DFT results

Task: estimate the rev-vdW-DF2 result for the reaction MoCl2* + H* → MoCl* + HCl* on Mo(110) (remark: this method missed its lab check; probably too high; only an estimate, as no saddle converged).
Answer: activation barrier from the separately adsorbed reactants 3.10 eV

Task: estimate the r2SCAN-D4//PBE0-D3(BJ) result for the gas-phase reaction GaBr3(OMe2) → GaBr3 + Me2O (remark: this method missed its lab check).
Answer: bond dissociation enthalpy at 298 K 90.2 kJ/mol

Task: estimate the DD-PBE0 on r2SCAN geometries result for interstitially incorporated Cu in amorphous ZnSnO3 (mean over cells' lowest sites) (remark: not checked against measurements; a learned potential made the glass).
Answer: transition level above valence band (+2/+1) 2.32 eV

Q: What does DD-RSH-CAM give for an interstitial Mg atom in zinc-blende SeZn (remark: a further charge may be stable; a lower state may be missing; this method missed its lab check)?
A: The highest stable charge is 2 e and the lowest stable charge is 0.00 e.

Q: What does HISS give for substitutional Co in Si-I (net spin 2 μB at charge -1 and 3 μB at charge -2) (remark: from an extrapolated curve; such barriers missed their lab check, and real ones can be far lower)?
A: The classical capture barrier from the configuration-coordinate curves (hole capture at charge -2) is 2.08 eV.

Q: What does r2SCAN give for ZrO2:(Ta,N) in the polar Pca2₁ phase, 3.12% cation-site Ta and 1.56% anion-site N (stress-free, one quasi-random Zr31TaO63N cell, uniform polarization reversal through the tetragonal structure) (remark: the same calculation in r2SCAN+rVV10 missed its lab check; real films switch at far lower fields)?
A: The intrinsic coercive field from the path's steepest slope (forward) is 9.7 MV/cm and the intrinsic coercive field from the path's steepest slope (backward) is 10.7 MV/cm.

Task: estimate the r2SCAN with HSE06 band edges + a hydrogenic model with r2SCAN's band mass result for Bi replacing Si in ordered Ge0.25Si0.75 (P-4m2) (an ordered alloy, on the 2g site with 2 Si + 2 Ge neighbours at a mean 2.38 Å) (remark: spin-orbit coupling matters here, and is left out; this method missed its lab check).
Answer: transition level above valence band (+1/0) 0.90 eV and transition level below conduction band (+1/0) 0.03 eV

Task: estimate the PBE0-D3(BJ)//ωB97X-D3(BJ) result for the gas-phase dissociation MoClI → MoCl + I (remark: not checked against measurements).
Answer: bond dissociation energy at 0 K 2.66 eV

Q: What does ωB97X-D3(BJ) give for gaseous SiH2(NH2)⁺ (singlet, cation of: amidodihydridosilicon)?
A: The Hirshfeld charge on the Si atom is 0.79 e, the Hirshfeld charge on each lone H on the central Si is 0.02 e and the Hirshfeld charge on the amido ligand is 0.17 e.

Q: What does r2SCAN give for an O atom (bonded to 1 In, 1 Ga and 2 Zn; 3.92 Å from the defect) at an O vacancy holding one H (charge +1; as H on metal; the missing O was bonded to 2 In, 1 Ga and 1 Zn; nearest metals In at 2.0 Å, Zn at 2.2 Å, In at 2.8 Å, Ga at 3.3 Å and Ga at 3.5 Å) in InGaZnO4 (amorphous, quench rate = 270 K/ps) (remark: not checked against measurements; a learned potential made the glass; includes a lasting rearrangement of the glass; without the cell's charged background, about 0.2 eV higher per unit of positive charge; with the core hole its sign may differ)?
A: The initial-state O 1s binding-energy shift (relative to its element's mean in the defect-free film) is -0.26 eV and the initial-state O 1s binding-energy shift (relative to the same atom without the defect) is 0.01 eV.

Q: What does HSE06-D3(BJ)//r2SCAN+rVV10 give for the reaction O-[C3H9Si]* + Hf(MeCp)2Me(OMe) → O-Hf(MeCp)2(OMe)* + [C3H9Si]Me (Hf(MeCp)2Me(OMe) = methoxo(methyl)bis(methylcyclopentadienyl)hafnium) at a full inhibitor layer of (dimethylamino)trimethylsilane (bound by SiMe3(NMe2) + H* → SiC3H9* + C2H7N; 2.8 per nm²), less one molecule per cell, on amorphous SiO2 with 4.1 OH per nm² (1.45 nm² cell) (remark: not checked against measurements; a spectator ligand has slipped on or left its metal; one patch of a glass that a learned potential made; the slab has a lower form)?
A: The reaction energy (from the separated reactants to the adsorbed products) is 0.46 eV.

Q: What does r2SCAN ΔSCF give for As replacing O in m-HfO2 (charge +1, on the O site with 3 Hf at 2.04 to 2.14 Å, atom: Hf with 6 O at 2.08 to 2.23 Å and 1 As at 2.50 Å, 2.4 Å from the defect) (remark: such values missed their lab check, which had only other elements; the frozen core may make Hf's shifts 10 to 20% too large)?
A: The initial-state part of the Hf 4f shift (relative to the perfect crystal) is -0.02 eV.

Task: estimate the rev-vdW-DF2 result for CHCHCCHCHC* dissociation into CCHCHCCHC* and H* on the Si-terminated C49-TiSi2(021) surface (a < c < b).
Answer: C-H distance in the transition state (breaking bond) 1.59 Å, magnitude of the transition state's imaginary frequency (rigid slab) 1026 cm-1, net Bader charge on the adsorbate in the transition state -3.81 e and zero-point correction to the forward barrier -0.18 eV

Q: What does CCSD(T)//ωB97X-D3(BJ) give for the dissociative attachment process e + MnI(CO) → I⁻ + Mn(CO) in the gas phase (remark: not checked against measurements; spin-contaminated; a ligand is only loosely held, with no true bond)?
A: The thermochemical threshold energy at 0 K is -0.39 eV.

Task: estimate the RPBE//rev-vdW-DF2 result for Cp adsorbed on Si-terminated CoSi2(111) precovered with 2.0 Co(Cp) per nm² (1.49 nm² cell) (remark: the same calculation in rev-vdW-DF2 missed its lab check on clean surfaces).
Answer: formation energy (against CH4(g) and H2(g)) 7.42 eV

Task: estimate the ωB97X-D3(BJ) result for gaseous MoEtCl3⁻ (quartet, anion of: trichloro(ethyl)molybdenum).
Answer: largest Cl-Mo-Cl angle 146 degrees

Q: What does PBEsol + Landauer transport give for the bcc Mo(110) / one sheet of h-BN / bcc Mo(110) junction (listed from the bottom up, matched at 7:9:7 surface cells, strained by up to 1.3%, each crystal's close-packed rows turned from the last one's by 6° then 6°, taking the sheet's zigzag rows) (remark: the same calculation in r2SCAN missed its lab check on sharp joins of pure metals; an idealized interface; a layer is distorted or partly rebuilt)?
A: The specific resistance is 4.31 fΩ m², the mean electron reflection probability is 83.9 % and the Landauer conductance per area is 0.1948 ×10¹⁵ S/m².

Q: What does PBE0-D3(BJ) on r2SCAN+rVV10 geometries give for one CO2 molecule in methyl-terminated OSG (SiCOH) with Me/Si ≈ 0.67 (Si27C18O45H54 cell) (remark: not checked against measurements; the glass is a bond-switching model; in some cells one of the path's saddles is unconfirmed, so the barrier may be too low, or a lower path may be missing, or what the saddle joins is unconfirmed, or the top is approximate, as no saddle converged)?
A: The barrier to permeation (highest point of the easiest path through the glass, relative to the free gas, median over 5 cells) is 0.05 eV and the barrier to diffusion (highest point of the easiest path through the glass, relative to the lowest site, median over 5 cells) is 0.37 eV.

Q: What does B2GP-PLYP-D3(BJ)//ωB97X-D3(BJ) give for gaseous TaCl3(NH2) (name: amidotrichlorotantalum) (remark: not checked against measurements)?
A: The vertical ionization energy is 6.98 eV, the adiabatic ionization energy is 6.61 eV, the vertical electron affinity is 0.60 eV, the adiabatic electron affinity is 1.32 eV and the anion vertical detachment energy is 2.14 eV.

Task: estimate the HSE06 on r2SCAN+rVV10 geometries result for cubic zinc-blende Ga0.75Sc0.25N with 2.08% of the cations substituted by Y (stress-free, one quasi-random Ga35Sc12YN48 cell) (remark: not checked against measurements).
Answer: energy relative to the wurtzite phase 62.9 meV per formula unit

Task: estimate the ωB97M-V//ωB97X-D3(BJ) result for the gas-phase dissociative ionization e⁻ + GaCl(NMe3) → Ga(NMe3)⁺ + Cl + 2 e⁻ (remark: not checked against measurements).
Answer: thermochemical threshold energy at 0 K 9.54 eV

Task: estimate the rev-vdW-DF2//r2SCAN+rVV10 result for the reaction N-H* + HBpin → N-B(pin)* + H2 (HBpin = pinacolborane) on amorphous Si3N4 film surface with NH2 and NH site densities of 4.3 and 4.3 nm⁻², respectively (1.16 nm² cell) (remark: r2SCAN+rVV10 missed its lab check on barriers; its edge-sharing tetrahedra may be unusually reactive; one patch of a glass that a learned potential made; the slab has a lower form).
Answer: activation barrier (from the adsorbed state) 1.01 eV and transition-state energy (relative to the separated reactants) 0.17 eV

Task: estimate the r2SCAN+rVV10 result for an antipolar Pbca Hf0.5Zr0.5O2 (001) slab in vacuum (6 cation layers) (indexed on a 10.0 × 5.2 × 5.1 Å cell, Hf and Zr in alternate planes, in-plane lattice relaxed, with areas as cut, bare) (remark: not checked against measurements).
Answer: effective coordination number in cation layer 1 (counted from the surface, mean of both faces) 5.0, effective coordination number in cation layer 2 (counted from the surface, mean of both faces) 6.7 and effective coordination number in cation layer 3 (counted from the surface, mean of both faces) 6.8

Task: estimate the optB88-vdW//r2SCAN+rVV10 result for the reaction O-H* + MoOCl4 → O-MoOCl3* + HCl on monoclinic ZrO2(-111), hydroxylated (4.5 bridging OH per nm²) (1.33 nm² cell) (remark: r2SCAN+rVV10 missed its lab check on barriers; a lower path may exist; includes a rearrangement of the surface).
Answer: activation barrier (from the adsorbed state) 0.43 eV